Simulation summary

With r²SCAN, we obtain for B₇P₄Sb₃ in #160 (remark: doubtful: the gap is so narrow that the bands may be inverted) a mean electron mass of 0.36 electron masses.
Calculations on AuCuBi₂O₂Se₂ in #115 with TASK yield a mean electron mass of 0.22 electron masses.
With r²SCAN+rVV10, we obtain for BaPb₃O₄ in #190 a mean electron mass of 0.34 electron masses.
Calculations on Be₂BO₃H in #167 (biaxial ε_∥ = +3%, (0001) plane) with LDA (remark: doubtful) yield a mean electron mass of 1.96 electron masses.
Calculations on antipolar orthorhombic ZrO₂ (strained +4.5% in shear between [010] and [001]) with r²SCAN yield a mean electron mass of 1.41 electron masses.
Calculations on InGaAl5P7 in R3m (+2% biaxial strain in the (0001) plane) with r²SCAN yield a mean electron mass of 0.35 electron masses.
With HSE06, we obtain for In3Al2PSb4 in C2 (+3% biaxial strain in the (001) plane, other dimensions held) a mean electron mass of 0.05 electron masses.
Calculations on SbGaS₃ in #160 with r²SCAN+rVV10 yield a mean electron mass of 0.39 electron masses.
With LDA, we obtain for C₂H₆O₆ in #14 a mean electron mass of 3.61 electron masses.
With WC, we obtain for In₃Al₂P₅ in #160 a mean electron mass of 0.11 electron masses.
Calculations on a sheet of BiOI with WC yield a mean electron mass of 0.18 electron masses.
With r²SCAN+D3(BJ), we obtain for α-tetrathiafulvalene (C₆H₄S₄) (under 0.5 GPa) (remark: doubtful) a mean electron mass of 1.26 electron masses.
Calculations on AgSeO₂F in #11 with HSE06 yield a mean electron mass of 1.06 electron masses.
Calculations on C₃H₇PO₂ in #2 (under 4 GPa) with LDA (remark: doubtful) yield a mean electron mass of 2.97 electron masses.
With PBEsol, we obtain for MgNa₂SnSe₄ in #82 (in the MgAg₂SnSe₄ lattice) a mean electron mass of 0.27 electron masses.
Calculations on NaAuO₂ in #63 (uniaxial strain ε = +1% along [010]) with AM05 yield a mean electron mass of 0.78 electron masses.